Crystal  Space group  System  Functional  Remark  Result
monoclinic Al3P2Sb  Cm, no. 8  -  AM05  doubtful: it includes the strain energy of another functional's geometry  E_form -0.3 eV per atom
rhombohedral MoCl6  R-3, no. 148  at 8 GPa  r2SCAN+rVV10  -  lowest optical-branch frequency at the BZ center (negative for an imaginary mode) 120.0 cm^-1